Zn₃Rh₄Sc in R-3m | r2SCAN | formation enthalpy: -0.6 eV atom⁻¹
ZnSiO₃ in Pbcn | r2SCAN | formation enthalpy: -2.5 eV atom⁻¹; vs observed: ZnSiO3 (phase not stated): formation enthalpy -294.6 kcal/mol, or -2.555 eV/atom (298 K)